Simulation summary

compound; space group; functional; formation energy [eV atom⁻¹]
Ge5As2Te8; P-3m1; r2SCAN+D4; 0.0
ThCu2As2; Pnma; r2SCAN+rVV10; -0.8
YbPtCu4; F-43m; r2SCAN; -0.4
Si2O3Cl2; R-3; r2SCAN+rVV10; -2.5